First-principles data

Task: estimate the r2SCAN+rVV10 result for C8H10Cl2O2Ru (No. 2).
Answer: computed band gap 2.36 eV

Q: What does DFT (r2SCAN) give for La2Au4Ga3Sb (P-4m2)?
A: The formation energy per atom is -0.71 eV/atom.

Task: estimate the DFT (r2SCAN) result for La3Zn2Ga9 (No. 71).
Answer: unscreened Drude plasma energy 4.00 eV, minimum unscreened plasma energy over polarizations 3.88 eV, lowest volume plasmon energy E_p 13.50 eV, −ε′/ε″ (633 nm) 0.13, opaque-surface solar absorptance α_sol 35 % and visible transmittance T_vis at a film thickness of 10 nm 16 %

Task: estimate the r2SCAN+rVV10 result for Cs2LiRuBr6 (No. 164).
Answer: E_above_hull 0.0 meV/atom, atomisation energy per atom 3.26 eV/atom and calculated density 4.68 g cm⁻³

Q: What does DFT (r2SCAN) give for Y3Pd2 (No. 127)?
A: The width of the hyperbolic region is 0.00 eV and the absorptive part ε_2 of the interband dielectric function averaged from 800 to 2500 nm is 42.

Task: estimate the r2SCAN+rVV10 result for CsAgGa2Cl8 (No. 147).
Answer: effective mass of conduction electrons within the a–b plane 0.48 m₀ and effective electron mass in the c direction 0.52 m₀

Task: estimate the DFT (r2SCAN) result for LaRh2O6 (No. 162).
Answer: volume 13.3 Å³/atom

Task: estimate the DFT (r2SCAN) result for Zr2IrIn (P4/mmm).
Answer: worst-axis resistivity scaling figure of merit ρ_0 × λ 38.7 ×10⁻¹⁶ Ω m²

Q: What does DFT (r2SCAN) give for Y4GaSiN (No. 63)?
A: The ε″ (interband, 3 eV) is 8.8 and the ε″ (interband, 5 eV) is 7.0.

Task: estimate the r2SCAN+rVV10 result for Cs2Cu2ZrTe4 (No. 21).
Answer: shear modulus μ 17.0 GPa, Young's modulus 42.2 GPa, Poisson's ratio ν 0.24, calculated density 5.55 g cm⁻³, bulk modulus (K) 26.6 GPa and universal elastic anisotropy (A_U) 0.29

Q: What does DFT (r2SCAN) give for Zr4InAsN2 (No. 187)?
A: The formation energy per atom is -1.37 eV/atom.

Task: estimate the DFT (r2SCAN) result for ZnRhF5 (No. 15).
Answer: E_above_hull 71 meV/atom, atomisation energy per atom 3.69 eV/atom and calculated density 4.97 g cm⁻³

Task: estimate the r2SCAN+rVV10 result for Fr2CuBrCl3 (I4mm).
Answer: n(Cu 3d) per atom summed over filled states 9.4, Cu 3d-band center vs. E_F (occupied states) -2.38 eV, n(Br 4p) per atom summed over filled states 5.6, Br 4p-band center vs. E_F (occupied states) -1.94 eV, n(Cl 3p) per atom summed over filled states 5.7 and Cl 3p-band center vs. E_F (occupied states) -2.24 eV

Q: What does DFT (r2SCAN) give for CaPt2Al5 (No. 71)?
A: The average partial charge on calcium by Bader partitioning is 1.43 e, the average partial charge on platinum by Bader partitioning is -4.27 e and the average partial charge on aluminum by Bader partitioning is 1.42 e.

Q: What does DFT (r2SCAN) give for RuIrGa2 (No. 123)?
A: The reflectivity at 450 nm is 43 %, the reflectivity at 550 nm is 40 %, the reflectivity at 633 nm is 35 % and the reflectivity at 650 nm is 34 %.

Q: What does DFT (r2SCAN) give for CaCuZn2 (No. 160)?
A: The worst-axis resistivity scaling figure of merit ρ_0 × λ is 20.2 ×10⁻¹⁶ Ω m².

Task: estimate the hybrid DFT (HSE06) result for BaP3 (No. 12).
Answer: computed minimum direct band gap 0.61 eV, computed band gap with SOC 0.49 eV and computed E_g^dir (with SOC) 0.61 eV

Q: What does r2SCAN+U give for Rb2NpI4Br2 (C2/m)?
A: The maximum sphere-projected spin moment is 3.04 μB.

Q: What does DFT (r2SCAN) give for Sr2NiGe3 (No. 69)?
A: The reflectivity at 450 nm is 41 %, the reflectivity at 550 nm is 40 %, the reflectivity at 633 nm is 40 % and the reflectivity at 650 nm is 40 %.

Q: What does DFT (r2SCAN) give for SrCaGa3 (No. 63)?
A: The worst-axis resistivity scaling figure of merit ρ_0 × λ is 48.9 ×10⁻¹⁶ Ω m².

Q: What does DFT (r2SCAN) give for Mg2AgAu5 (I4/mmm)?
A: The Drude plasma frequency is 7.47 eV, the RMS Fermi velocity is 11.5 ×10⁵ m/s, the ρλ is 10.6 ×10⁻¹⁶ Ω m², the minimum plasma frequency is 7.45 eV, the largest principal value of ω_p is 7.50 eV and the ρλ product along the best axis is 10.6 ×10⁻¹⁶ Ω m².

Q: What does DFT (r2SCAN) give for the 189Os Mössbauer spectrum of Yb4Os6O19 (I23)?
A: The isomer shift δ at the Os site referred to the iridium-189 source is -0.07 mm/s.

Task: estimate the DFT (r2SCAN) result for LaPd7O12 (No. 204).
Answer: n(La 5d) per atom summed over filled states 1.1, La 5d-band center vs. E_F (occupied states) -4.33 eV, n(La 4f) per atom summed over filled states 0.2, La 4f-band center vs. E_F (occupied states) -3.05 eV, n(Pd 4d) per atom summed over filled states 8.2 and Pd 4d-band center vs. E_F (occupied states) -3.37 eV

Q: What does r2SCAN+rVV10 give for C12H24MnN10O10 (P-1)?
A: The n-type DOS effective mass is 12 m₀, the electron effective density of states (Nc) at 300 K is 1.1e+21 cm^-3, the separation between the lowest conduction band and the next one of the same spin is 0.26 eV, the energy offset to the CBM of the other spin channel is 0.00 eV, the valence band DOS mass is 9.6 m₀ and the effective density of states for holes at T = 300 K is 7.5e+20 cm^-3.

Q: What does DFT (r2SCAN) give for NiZnGa4 (No. 124)?
A: The minimum Ni–Ga interatomic distance is 2.48 Å and the d_NN(Zn–Zn) is 2.48 Å.

Task: estimate the DFT (r2SCAN) result for Ba2RhPdZn6 (Fm-3m).
Answer: electric field gradient (EFG) V_zz at barium nuclei 0.00 ×10²¹ V/m², electric field gradient (EFG) V_zz at rhodium nuclei 0.00 ×10²¹ V/m², electric field gradient (EFG) V_zz at palladium nuclei 0.00 ×10²¹ V/m², electric field gradient (EFG) V_zz at zinc nuclei -12.9 ×10²¹ V/m², quadrupole asymmetry parameter for zinc 0.00 and absolute value of the nuclear quadrupole coupling constant of zinc 38.0 MHz

Q: What does DFT (r2SCAN) give for Sr2Pt3Sn (No. 166)?
A: The N(E_F) including spin-orbit coupling is 0.56 per eV per atom.

Task: estimate the r2SCAN+rVV10 result for Cs2LiSrCl5 (No. 36).
Answer: minimum Li–Cl interatomic distance 2.27 Å, minimum Sr–Cl interatomic distance 2.81 Å and minimum Cs–Cl interatomic distance 3.33 Å

Task: estimate the DFT (r2SCAN) result for Y4Ni2Ge4Bi (No. 12).
Answer: average partial charge on yttrium by Bader partitioning 1.61 e, average partial charge on nickel by Bader partitioning -0.52 e, average partial charge on germanium by Bader partitioning -1.15 e and average partial charge on bismuth by Bader partitioning -0.80 e

Q: What does DFT (r2SCAN) give for NaTaO3 (Cmcm)?
A: The bandgap (r2SCAN, SOC not included) is 2.95 eV.
In experiments on NaTaO3 (perovskite, Pnma), the band gap is 4.0 eV (powder, solid-state synthesis at 850 °C).

Task: estimate the DFT (r2SCAN) result for Y6Pd2Zn (Immm).
Answer: volume 26.1 Å³/atom

Task: estimate the DFT (r2SCAN) result for V8Cr2Mn (No. 12).
Answer: magnetic moment per atom 0.00 μB per atom